{"formula": "Sc2SSe2", "case": "sheet", "xc": "HSEsol", "calculated min. direct gap [eV]": 2.912}
{"formula": "InScAl2O6", "sg": "P2_1/c, no. 14", "case": "ε_biax = +1% in the (001) plane", "xc": "HSE", "calculated min. direct gap [eV]": 3.327}
{"formula": "SrSc2Si2", "sg": "P4mm, no. 99", "xc": "GGA-PBEsol", "calculated min. direct gap [eV]": 0.629}
{"formula": "K2AuSbCl6", "sg": "Fm-3m, no. 225", "xc": "HSE", "calculated min. direct gap [eV]": 2.272}